First-principles data

asymmetric 43.2° grain boundary (5 -8 4)/(-10 -2 1) (Σ35) in fcc Cu by DFT-r2SCAN => V_exc per unit area 0.28 Å